Computed values

formula  system  functional  remark  result
the transition state of the gas-phase ligand exchange Sc(Me-amd)Cp2 + SiH3N(CH3)2 → Sc(N(CH3)2)Cp2 + SiH3N(C(CH3)(NCH3))(CH3)  singlet path, step 1 of 2; Me-amd: N,N'-dimethylacetamidinate  ωB97X-D3(BJ)  -  silicon–nitrogen distance for the bond that the reaction forms 2.90 Å; MBO(Si–N) for the bond formed during the reaction 0.05
the first transition state in the aqueous cleavage of the Si-N bond of Si(OH)3-NH2 (a cluster model of silicon nitride) by HF  4 further explicit waters, etchant at 1 mol/L, associative path; at this point: Si-F forms  B3LYP-D4/C-PCM  -  distance between the central Si and the leaving N 1.873 Å; abs(ν_imag) 124 cm^-1; d(Si–F) of the forming bond 2.407 Å; ∠(incoming group···central atom–leaving group) 177 °
first TS of aqueous Si–N scission in the silicon nitride cluster model Si(NH₂)F₂–NHSiH₃ by H₃PO₄ with H₃O⁺  3 further explicit waters, etchant at 1 mol/L, its parts already together, associative path; at this point: Si-O forms  B3LYP-D4/C-PCM  the vibrations don't confirm a saddle  distance between the central Si and the leaving N 1.658 Å; abs(ν_imag) 27 cm^-1; d(Si–O) of the forming bond 3.359 Å; ∠(incoming group···central atom–leaving group) 58 °
fourth transition state in the aqueous cleavage of the Si-N bond of Si(NH2)2-NH in the ring Si(NH2)2NH(SiH2NH)3 (a cluster model of silicon nitride) by water (helped by H3PO4)  3 further explicit waters, etchant at 1 mol/L, associative path; at this point: H transfer  B3LYP-D4/C-PCM  -  distance between the central Si and the leaving N 1.821 Å; abs(ν_imag) 733 cm^-1
second intermediate of the SiF₃–NHSiH₃ cluster (modelling silicon nitride) during hydrolytic cleavage of its Si–N bond in water  1 further explicit water, in pure water, associative path; at this point: adduct  B3LYP-D4/C-PCM  -  distance between the central Si and the leaving N 1.974 Å; Si–O bond distance (new bond) 1.635 Å; angle between the newly formed bond and the leaving-group bond 87 °
first transition state for cleavage of the Si-N bond in the silicon nitride cluster model SiF₃-N(SiH₃)₂ by aqueous HF₂⁻  2 further explicit waters, etchant at 1 mol/L, associative path; at this point: Si-F forms and H transfer  B3LYP-D4/C-PCM  -  distance between the central Si and the leaving N 1.684 Å; abs(ν_imag) 100 cm^-1; d(Si–F) of the forming bond 2.457 Å; ∠(incoming group···central atom–leaving group) 81 °
transition state of the gas-phase ligand exchange Ru(Me-amd)2(CO)2 + SiH(CH3)3 → RuH(Me-amd)(CO)2 + Si(CH3)3(N(C(CH3)(NCH3))(CH3))  singlet path; Me-amd: N,N'-dimethylacetamidinate  ωB97X-D3(BJ)  -  bond-forming Si···N distance 2.04 Å; MBO of the forming Si–N bond 0.51
the transition state of the gas-phase ligand exchange Ta(N(CH3)2)5 + SiH2Cl2 → TaH(N(CH3)2)4 + SiHCl2N(CH3)2  singlet path, step 2 of 2  ωB97X-D3(BJ)  -  silicon–nitrogen distance for the bond that the reaction forms 1.90 Å; MBO(Si–N) for the bond formed during the reaction 0.71
third stable intermediate on the aqueous HF pathway for Si-N bond breaking in SiF₃-NHSiH₃ as a cluster model of silicon nitride  2 further explicit waters, etchant at 1 mol/L, associative path; at this point: adduct  B3LYP-D4/C-PCM  -  distance between the central Si and the leaving N 1.961 Å; Si–O bond distance (new bond) 1.884 Å; angle between the newly formed bond and the leaving-group bond 86 °
second transition structure in the reaction where the HF₂⁻ anion cleaves the Si–N bond of Si(NH₂)₂F–NHSiH₃ (a molecular model of silicon nitride) in water  6 further explicit waters, etchant at 1 mol/L, associative path; at this point: Si-O forms  B3LYP-D4/C-PCM  -  distance between the central Si and the leaving N 1.758 Å; abs(ν_imag) 112 cm^-1; d(Si–O) of the forming bond 2.390 Å; ∠(incoming group···central atom–leaving group) 170 °
IM2 in aqueous acid hydrolysis (H₃O⁺) of the Si–N bond of the silicon nitride model cluster SiF₃–NHSi(OH)₃  3 further explicit waters, etchant at 1 mol/L, associative path; at this point: adduct  B3LYP-D4/C-PCM  -  distance between the central Si and the leaving N 1.721 Å; Si–O bond distance (new bond) 1.690 Å; angle between the newly formed bond and the leaving-group bond 121 °
transition state of the gas-phase ligand exchange Hf(N(CH3)2)4 + SiH2Cl2 → Hf(N(CH3)2)3Cl + SiH2ClN(CH3)2  singlet pathway, elementary step 2 of 2  ωB97X-D3(BJ)  -  silicon–nitrogen distance for the bond that the reaction forms 1.89 Å; MBO(Si–N) for the bond formed during the reaction 0.75
intermediate of the gas-phase ligand exchange Ta(N(CH3)2)5 + SiH2Cl2 → Ta(N(CH3)2)4Cl + SiH2ClN(CH3)2  S = 0, new bonds formed and old bonds not yet broken  ωB97X-D3(BJ)  -  silicon–nitrogen distance for the bond that the reaction forms 1.94 Å; MBO(Si–N) for the bond formed during the reaction 0.68
the fourth intermediate in the aqueous cleavage of the Si-N bond of Si(OH)-NH at a corner of the cage Si4(NH)6, whose other corners bear H (a cluster model of silicon nitride) by H3PO4  3 further explicit waters, etchant at 1 mol/L, associative path; at this point: adduct  B3LYP-D4/C-PCM  -  distance between the central Si and the leaving N 2.143 Å
ninth intermediate in the aqueous cleavage of the Si-N bond of Si(NH2)3-N(SiH3)2 (a cluster model of silicon nitride) by HF with H3PO4  3 further explicit waters, etchant at 1 mol/L, its parts already together, associative path; at this point: adduct  B3LYP-D4/C-PCM  -  distance between the central Si and the leaving N 2.000 Å
the third intermediate in the aqueous cleavage of the Si-N bond of SiF3-NHSi(CH3)3 (a cluster model of SiCN) by acid hydrolysis with H3O⁺  3 further explicit waters, etchant at 1 mol/L, associative path; at this point: adduct  B3LYP-D4/C-PCM  -  distance between the central Si and the leaving N 1.918 Å; Si–O bond distance (new bond) 1.668 Å; angle between the newly formed bond and the leaving-group bond 89 °